{"compound": "MoSi2", "space_group": "I4/mmm", "system": "random distribution of Mo on the Si sublattice, starting from ferromagnetic order, with defects on 18% of silicon positions, or 12.2 out of 100 sites in the crystal", "method": "LDA on PBEsol geometries", "remark": "a cell changed shape, which a film might not allow; relaxed without spin", "average local moment magnitude [μB]": 0.00, "maximum absolute atomic magnetic moment [μB]": 0.00}
{"compound": "Si(111)–CH3 (one Si–CH3 bond on each surface Si)", "system": "F atom (bonded to Si of the surface) of reacted XeF2 (split into Xe (with no bond to the surface), CH3F (with CH3 from the slab, with no bond to the surface) and F (on Si)), coverage = 0.87/nm2", "method": "r²SCAN ΔSCF on r²SCAN+rVV10 geometries", "remark": "not checked against measurements; other products may be lower", "chemical shift ΔEb of the fluorine 1s binding energy relative to fluorine bonded to xenon in XeF2 vapour [eV]": -1.86, "initial-state contribution to the fluorine 1s chemical shift from fluorine bonded to xenon in XeF2 vapour [eV]": -0.46, "screening contribution to the F 1s binding energy shift with respect to F bound to Xe in gaseous XeF2 [eV]": -1.40}
{"compound": "the second transition state in the aqueous oxidation of the Si-Ge bond of SiF3-Ge(SiH3)3 (a cluster model of SiGe) by peracetic acid", "system": "3 further explicit waters, etchant at 1 mol/L, multistep oxidation; at this point: Si-O forms", "method": "B3LYP-D4/C-PCM", "r(Si–Ge_leaving) [angstrom]": 2.409, "imaginary frequency magnitude [1/cm]": 62, "bond-forming Si–O distance [angstrom]": 2.341, "angle θ between the incipient bond and the bond to the leaving group (LG) [degrees]": 84}
{"compound": "reaction Rh(acac)(cod)* → Rh(acac)* + cod* on Rh(211)", "system": "acac: acetylacetonate, cod: 1,5-cyclooctadiene", "method": "RPBE//rev-vdW-DF2", "remark": "this method puts whole depositions too far uphill", "reaction energy with each species adsorbed separately [eV]": -0.93}
{"compound": "non-crystalline HfO2 carrying OH at 6.7 nm⁻²", "system": "recoil ejection of O from the surface, T = 0 K, cell area A = 1.19 nm², outward recoil ⊥ surface, O bound to 3 substrate Hf atoms, height −3.17 Å relative to the topmost atom", "method": "r²SCAN molecular dynamics", "remark": "not checked against measurements; a weaker kick sends it skimming sideways, and might free it in the end; a learned potential made the glass", "threshold recoil energy [eV]": 12.0, "ratio of the recoil energy threshold to the removal energy with atoms held fixed": 1.22}
{"compound": "α-cristobalite SiO2(101) with 4.9 single silanols per nm²", "system": "band of the Si-O stretch of OH bonded to Si (mixed with the motion of the slab's own bonds; the lower in wavenumber of 2 such; 2 modes per cell) at the reacting site after the step O-SiMe3* + SiCl4 → O-SiCl3* + SiMe3Cl (earlier: SiMe3(NMe2) binds at O-H and loses NMe2 as HNMe2), 1.6 nm² cell", "method": "r²SCAN+rVV10", "remark": "the product may have lower forms", "avg. bond length (stretching bonds) [angstrom]": 1.629, "bond-parallel Cartesian force constant k∥ between the two bonded atoms [eV/Å²]": 26.5, "relative contribution of the named vibration to the band [%]": 73}
{"compound": "TiAlN2", "space_group": "I41/amd", "system": "Rh on N's site, an ordered alloy", "method": "optB86b-vdW on r²SCAN geometries", "remark": "not checked against measurements", "solution energy of Rh relative to bulk Rh and N2 [eV]": 7.91}
{"compound": "hydroxyl-terminated wurtzite ZnO(0001) with bridging OH at a surface density of 5.6 nm⁻²", "system": "O atom (in C2H3O2; bonded to C, and to Zn of the surface; one of 2 alike) of the adsorbed product of the step OH* + AcOH → OAc* + H2O, coverage = 0.92/nm2", "method": "HSE06 ΔSCF on r²SCAN+rVV10 geometries", "remark": "the slab has an unscreened polarization field; the slab's own field lowers the top's lines by roughly 0.2 eV against the substrate's; the product may have lower forms", "O 1s binding energy (referenced to the vacuum level of the adsorbate-free surface, calibrated to one measured line) [eV]": 535.03, "XPS chemical shift of O 1s from the substrate component [eV]": 1.92}
{"compound": "initially bare Ru(10-10), after adsorbing 2.2 F per nm²", "system": "0.92 nm² cell", "method": "r²SCAN+rVV10", "remark": "from a provisional projection; not fully relaxed; r2SCAN+rVV10's magnetism here may be an artefact", "pre-modification mean ICOHP of the Ru-Ru back bonds that survive, at surface Ru that becomes bonded to 1 added F [eV]": -1.64, "average back-bond ICOHP to Ru after surface modification (unbroken bonds, surface Ru with 1 added F) [eV]": -1.53}
{"compound": "bixbyite In2O3", "space_group": "Ia-3", "system": "(O_i–Mo_In) defect complex, charge 0, spin 1/2, on the In site with 6 O at a mean 2.19 Å, about C1 symmetry, nucleus: In with 7 O at 2.14 to 2.30 Å, 3.52 Å from the atom with the most spin", "method": "HSE", "indium-115 quadrupole coupling constant eQV_zz/h [MHz]": 130, "quadrupole asymmetry parameter": 0.86, "spin density integrated over the atom's Voronoi cell [electrons]": 0.005, "s contribution to the site's PAW-sphere spin magnetisation [electrons]": 0.004, "PAW-sphere p spin population of the atom [electrons]": 0.002}
{"compound": "SiH2I2 adsorbed on Si-terminated IrSi(011) (axes b < a < c) precovered with 8.3 I per nm²", "system": "1.57 nm² cell", "method": "rev-vdW-DF2", "adsorbate net charge from Bader charge analysis [e]": 0.02, "adsorption-induced work function change [eV]": -0.17, "maximum harmonic vibrational wavenumber of the adsorbate [1/cm]": 2195}
{"compound": "Si2H6* → 2 SiH3* step on the Si-terminated Mo3Si(110) surface at a precoverage of 3.7 N(CH3)2 per nm²", "system": "periodic surface cell of 1.35 square nanometres", "method": "optB88-vdW//rev-vdW-DF2", "remark": "the same calculation in rev-vdW-DF2 missed its lab check on clean surfaces' barriers; the layer rearranges into a higher form than its reference, and a lower one may exist; the search may have missed a lower arrangement of the layer; the clean surface's value is doubtful", "TS energy shift, covered minus clean surface, gas-referenced [eV]": 0.26}
{"compound": "reaction YCl2(NiPr2)(g) + e⁻ → YCl(NiPr2)⁺(g, rearranged) + Cl⁻(g) + e⁻", "method": "PBE0-D3(BJ)//ωB97X-D3(BJ)", "remark": "not checked against measurements", "thermochemical reaction threshold ΔE(0 K) [eV]": 7.16}
{"compound": "carbon ingress at the Al/Ru-terminated (110) face of RuAl", "system": "carbon coverage 1.3 nm⁻², from the most favorable site on the surface to the most favorable one at most 2.15 Å beneath it", "method": "RPBE + harmonic transition-state theory on rescaled rev-vdW-DF2 geometries and vibrations", "remark": "not checked against measurements", "log₁₀ k (T = 200 °C, k in s⁻¹)": -1.8, "log₁₀ k (T = 300 °C, k in s⁻¹)": 0.7, "log₁₀ k (T = 400 °C, k in s⁻¹)": 2.5}
{"compound": "3C-SiC (F-43m) with Ti on 3.12% of the C sites (1.5×10²¹ cm⁻³)", "system": "periodic array of neutral dopants, at the undoped r2SCAN lattice, site symmetry 3m, no spin-orbit coupling", "method": "r²SCAN", "remark": "not checked against measurements", "shift of the valence band maximum on doping, referenced to the host atomic cores [eV]": -0.242, "spectral weight retained by the valence band edge [%]": 75, "titanium character of the valence band edge [%]": 4.4}
{"compound": "tetragonal rutile SnO2", "system": "Ag_Sn, charge -1, spin 1, about D2h symmetry, nucleus: Ag with 6 O at 2.12 to 2.14 Å, part of the defect and with the most spin", "method": "DD-PBE0 on HSE06 geometries", "remark": "transition-metal guests' couplings missed their lab check; the orbital term is left out, and may be large", "anisotropic ¹⁰⁷Ag hyperfine constant b (A∥ = a + 2b) [MHz]": 2.96}
{"compound": "metal–ferroelectric–metal stack (P4mm PbZr0.5Ti0.5O3 (001) film, IrAl (001) electrodes with Ir termination, short-circuited)", "system": "16 cation planes thick, ending in (Zr,Ti)O2 below and PbO above, ordered alloy, CsCl-type IrAl strained to fit the film, abrupt single-domain model, polarized away from the top interface", "method": "TASK on r²SCAN+rVV10 geometries", "remark": "not checked against measurements; the electrode is strained by up to 5.7%; carriers spilled into the film in r2SCAN+rVV10, so barriers and fields reflect a pinned band edge, not the interface", "through-thickness electric field in the film (positive along P, negative against it) [MV/cm]": -5.3}
{"compound": "neutral aqueous hydrolysis of Si(OH)2F–OSiH3 (a cluster mimicking SiO2) at the Si–O bond", "system": "without additional explicit water molecules, etchant 1 mol L⁻¹, associative route", "method": "ωB97M-V/C-PCM//B3LYP-D4", "remark": "this method missed its lab check", "effective activation Gibbs energy at 25 °C (maximum rise above the lowest preceding minimum, reactants included) [kJ mol⁻¹]": 125.2, "log10 of the pseudo-first-order Eyring rate constant per bond in s⁻¹ at 25 °C in pure water": -9.1}
{"compound": "cubic BAs", "space_group": "F-43m", "system": "interstitial Mn", "method": "r²SCAN with HSE06 band edges", "remark": "a lower state may be missing; less sure for a partly filled d or f shell; a charge may not be stable", "(2+/+) charge transition level above the VBM [eV]": 0.19, "(2+/+) charge transition level below the CBM [eV]": 1.64}
{"compound": "heavily doped InP (F-43m) with 3.12% substitution of In by Mn ([Mn] = 6.1×10²⁰ cm⁻³)", "system": "q = 0 dopants in a periodic supercell, undoped-host r2SCAN+rVV10 lattice parameters, -43m site symmetry, scalar-relativistic", "method": "r²SCAN", "remark": "the same calculation in HSE06 missed its lab check", "calculated change in Eg on adding as many holes to the undoped host in jellium [eV]": 0.012, "increase in the absorption threshold energy on adding the same number of holes to the undoped host in jellium [eV]": 0.336, "m*h,opt of the undoped host at matched carrier density with jellium compensation [m_e]": 0.515, "bare plasma energy of the undoped host with the same number of holes in jellium [eV]": 1.28}
{"compound": "β-Si3N4(10-10) with 4.5 NH2 and 4.5 NH per nm²", "system": "etch step (*N)2SiF2 + HF(g) → (*N)SiF3 + *NH (HF breaking the Si-N back bond, with a neighbouring group of the surface as the proton's relay; once the site has reacted with 1 HF), 1.32 nm² cell", "method": "HSE06-D3(BJ)//r²SCAN+rVV10", "remark": "not checked against measurements", "ΔE_ads prior to reaction (< 0 when bound) [eV]": -0.87, "reaction energy from separated reactants to product [eV]": -1.02}
{"compound": "WC", "space_group": "P-6m2", "system": "WC-type phase, under pure shear stress on (11-20) along [0001]", "method": "r²SCAN", "strain normal to the shear plane at 21% shear strain [%]": 2.9, "strain normal to the shear plane at 24.5% shear strain [%]": 3.8, "strain normal to the shear plane at 28% shear strain [%]": 4.7}
{"compound": "amorphous Ga-Zn oxide (Ga:Zn = 1:5)", "system": "O atom (bonded to 1 Ga and 3 Zn; 3.47 Å from the defect) at interstitial H (charge +1; as a hydroxyl; nearest metals Zn at 2.4 Å, Zn at 2.4 Å, Zn at 2.5 Å, Zn at 2.6 Å and Zn at 2.8 Å)", "method": "HSE06 on r²SCAN geometries", "remark": "such values missed their lab check; a learned potential made the glass; includes a lasting rearrangement of the glass", "¹⁷O QCC (C_Q) [MHz]": 2.98}
{"compound": "the gas-phase ligand exchange SiH2(CH3)2 + AlH3 → SiH3CH3 + AlH2(CH3)", "method": "transition-state theory with Eckart tunneling on ωB97M-V//ωB97X-D3(BJ)", "remark": "not checked against measurements", "base-10 logarithm of the high-pressure-limit probability of reaction per collision at 100 °C": -16.6, "base-10 logarithm of the high-pressure-limit probability of reaction per collision at 200 °C": -14.0, "base-10 logarithm of the high-pressure-limit probability of reaction per collision at 300 °C": -12.3, "base-10 logarithm of the high-pressure-limit probability of reaction per collision at 400 °C": -11.1}